First-principles data

crystal, space group, functional, result
ScRu3C, Pm-3m, r²SCAN+rVV10, calculated bandgap 0.0 eV
NaBP2O7, P2/c, HSE06 hybrid DFT, calculated smallest valence-to-conduction band separation at the same k-point 7.96 eV
UBeB12, F-43m, r2SCAN meta-GGA, net magnetic moment μ 0.0 μB per atom
L11 PdAg, R-3m, DFT (PBEsol), λ_ep⟨(ħω)²⟩ 36 meV²; logarithmic average phonon frequency ω_log 15.1 meV
GeSbAsSe4, R3m, r²SCAN+rVV10, ΔH_f -0.2 eV atom⁻¹
CsIn4Bi3, P4/mmm, r²SCAN+rVV10, V/N 35 A^3/atom
Nd2TiO2Se3, C2/m, r2SCAN meta-GGA, ΔH_f -2.6 eV atom⁻¹
RbLuF4, Cmcm, r2SCAN meta-GGA, ΔH_f -3.9 eV atom⁻¹